First-principles data

a-HfO2 functionalized with OH at 6.7 groups/nm², surface O atom (bonded to 3 Hf, and to Ti of the adsorbate; 2.7 Å below the adsorbate-free surface's top heavy atom) beside intact adsorbed Ti(OMe)4, at a coverage of 0.84/nm² by r2SCAN ΔSCF on r2SCAN+rVV10 geometries (remark: its lab check passed, but had no case like this; one small patch, and a learned potential made the glass; a bond of the surface opens) -> O 1s core-level binding energy (CLBE, from the surface's pre-adsorption vacuum level, aligned to one measured peak) 535.23 eV, O 1s binding energy shift relative to the substrate peak 0.88 eV, initial-state component of the O 1s binding energy shift with respect to the substrate line 0.80 eV, final-state component of the O 1s CLS (referenced to the substrate line) 0.08 eV